r²SCAN predicts that the coincidence interface of Al-terminated θ-CuAl2(001) with O-terminated α-quartz SiO2(0001) (3:5 lattice match, 15° rotation, strains of 3.5% and -0.4% in SiO$_{2}$) (remark: not checked against measurements; an idealized interface; the partner is strained, as a thick film wouldn't be; a lower structure may exist; the partner has distorted; the bare oxygen-rich face may have a lower form) has a W$_{cl}$ inside CuAl$_{2}$ (interfacial CuAl$_{2}$ layer stays attached) of 2.42 J m⁻².